{"formula": "Pt3Sn(111) on SiO2(001) (α-cristobalite structure)", "xc": "r2SCAN+rVV10", "remark": "this method failed a lab check: a work of adhesion's change between two substrates", "ideal work of separation [J/m²]": 0.41, "min(W_sep, 2γ_metal) [J/m²]": 0.41, "Young's contact angle [deg]": 139}
{"formula": "NbAs(001) on top of δ-NbN(100)", "xc": "r2SCAN+rVV10", "remark": "the work of separation and contact potential missed their lab checks", "ideal work of separation [J/m²]": 1.28}
{"formula": "I-42d ZnSiAs2(101) on Ima2 Sr2In2O5(100)", "xc": "r2SCAN+rVV10", "ideal work of separation [J/m²]": 1.35, "dipole potential step across the interface [eV]": 1.42}
{"formula": "InBO3(10-14) on top of SiO2(001) [P41212]", "xc": "r2SCAN+rVV10", "ideal work of separation [J/m²]": 1.19}
{"formula": "CaF2(111) on top of SiO2(110) [I-42d]", "xc": "r2SCAN+rVV10", "ideal work of separation [J/m²]": 0.66, "dipole potential step across the interface [eV]": -0.85}
{"formula": "Cu2GeTe3(010) on top of Pb2ZrTiO6(100) [perovskite (110)]", "xc": "r2SCAN+rVV10", "remark": "this method failed a lab check: work of separation", "ideal work of separation [J/m²]": 0.36}
{"formula": "BAs(110) on top of Pb2ZrTiO6(100) [perovskite (110)]", "xc": "r2SCAN+rVV10", "ideal work of separation [J/m²]": 1.59, "dipole potential step across the interface [eV]": 1.83}
{"formula": "I4mm Pb2ZrTiO6(100) [perovskite (110)] on Fddd Ag2SO4(011)", "xc": "r2SCAN+rVV10", "ideal work of separation [J/m²]": 0.78, "dipole potential step across the interface [eV]": -0.53}
{"formula": "Ru(10-11) on top of trigonal SiO2(10-10)", "xc": "r2SCAN+rVV10", "remark": "this method failed a lab check: work of separation", "ideal work of separation [J/m²]": 1.93}
{"formula": "rhombohedral GeTe(11-20) on top of InF3(10-14)", "xc": "r2SCAN+rVV10", "ideal work of separation [J/m²]": 0.65, "dipole potential step across the interface [eV]": -0.70}
{"formula": "Ca4As2O(001) on top of SiO2(110) [I-42d]", "xc": "r2SCAN+rVV10", "ideal work of separation [J/m²]": 0.50, "dipole potential step across the interface [eV]": -1.53}
{"formula": "rock salt-structured ZrC(110) with a Sn(100) overlayer", "xc": "r2SCAN+rVV10", "ideal work of separation [J/m²]": 2.15, "min(W_sep, 2γ_metal) [J/m²]": 1.19, "Young's contact angle [deg]": 0}
{"formula": "NbP(001) on top of RhTe(10-10)", "xc": "r2SCAN+rVV10", "remark": "the work of separation and contact potential missed their lab checks", "ideal work of separation [J/m²]": 1.13, "Φ(NbP) − Φ(RhTe) [eV]": -0.22}
{"formula": "P-1 Mg2V2O7(001) on Ia-3d Y3Al5O12(110)", "xc": "r2SCAN+rVV10", "ideal work of separation [J/m²]": 1.52, "dipole potential step across the interface [eV]": -0.45}
{"formula": "I-42d AgAlSe2(101) on I-42d MgSiAs2(101), fit 2", "xc": "r2SCAN+rVV10", "work of separation W_sep [J/m²]": 0.96, "potential energy step across the interfacial dipole layer [eV]": 0.72}
{"formula": "RhSi(100) on top of In2O3(100)", "xc": "r2SCAN+rVV10", "remark": "this method failed a lab check: work of separation", "ideal work of separation [J/m²]": 1.59}
{"formula": "I41md TaP(001) on Pm-3m KTaO3(110)", "xc": "r2SCAN+rVV10", "remark": "this method failed a lab check: work of separation", "ideal work of separation [J/m²]": 0.74}
{"formula": "NbAs(001) on top of Ir(100)", "xc": "r2SCAN+rVV10", "remark": "the work of separation and contact potential missed their lab checks", "ideal work of separation [J/m²]": 3.90, "Φ(NbAs) − Φ(Ir) [eV]": -1.30}
{"formula": "I-43d Bi4Ge3O12(110) on F-43m CdS(110)", "xc": "r2SCAN+rVV10", "ideal work of separation [J/m²]": 0.51, "dipole potential step across the interface [eV]": -0.12}
{"formula": "Au(001) on LaScO3(010) (orthorhombic perovskite structure)", "xc": "r2SCAN+rVV10", "remark": "this method failed a lab check: a work of adhesion's change between two substrates", "ideal work of separation [J/m²]": 0.66, "min(W_sep, 2γ_metal) [J/m²]": 0.66, "Young's contact angle [deg]": 119}
{"formula": "MgSe(100) on top of SiO2(101) [P43212]", "xc": "r2SCAN+rVV10", "ideal work of separation [J/m²]": 1.18, "dipole potential step across the interface [eV]": -1.09}
{"formula": "tetragonal BaTiO3(100) on top of cubic ZnS(110)", "xc": "r2SCAN+rVV10", "ideal work of separation [J/m²]": 0.75, "dipole potential step across the interface [eV]": -0.64}
{"formula": "MnPt(001) on top of NiTe2(0001)", "xc": "r2SCAN+rVV10", "ideal work of separation [J/m²]": 1.90}
{"formula": "ZrS3(001) on top of cubic C(110)", "xc": "r2SCAN+rVV10", "ideal work of separation [J/m²]": 0.49, "dipole potential step across the interface [eV]": 0.02}
{"formula": "NbAs(001) on top of fcc Co(100)", "xc": "r2SCAN+rVV10", "remark": "the work of separation and contact potential missed their lab checks", "ideal work of separation [J/m²]": 3.28, "smallest cross-interface atomic separation [Å]": 2.38, "Φ(NbAs) − Φ(Co) [eV]": 0.04}
{"formula": "Mo2C(010) on top of Li3Sb(111)", "xc": "r2SCAN+rVV10", "remark": "this method failed a lab check: work of separation", "ideal work of separation [J/m²]": 1.89}
{"formula": "TiO2(100) (rutile type) with a Zn(0001) overlayer", "xc": "r2SCAN+rVV10", "remark": "this method failed a lab check: a work of adhesion's change between two substrates", "ideal work of separation [J/m²]": 0.54, "min(W_sep, 2γ_metal) [J/m²]": 0.54, "Young's contact angle [deg]": 94}
{"formula": "NbP(001) on top of Ta4N5(001)", "xc": "r2SCAN+rVV10", "remark": "the work of separation and contact potential missed their lab checks", "ideal work of separation [J/m²]": 1.72, "Φ(NbP) − Φ(Ta4N5) [eV]": 1.76}
{"formula": "SiO2(100) [I-42d] on top of Ba4As2O(001)", "xc": "r2SCAN+rVV10", "ideal work of separation [J/m²]": 0.87, "dipole potential step across the interface [eV]": 1.70}
{"formula": "Bi(01-12) on top of SiO2(101) [I-42d]", "xc": "r2SCAN+rVV10", "remark": "this method failed a lab check: work of separation", "ideal work of separation [J/m²]": 0.19}
{"formula": "trigonal SiO2(01-11) on top of InGaAs2(100) [zincblende (110)]", "xc": "r2SCAN+rVV10", "ideal work of separation [J/m²]": 0.50, "dipole potential step across the interface [eV]": 0.31}
{"formula": "NaI(100) on top of trigonal GeO2(10-11)", "xc": "r2SCAN+rVV10", "ideal work of separation [J/m²]": 0.25, "dipole potential step across the interface [eV]": -0.92}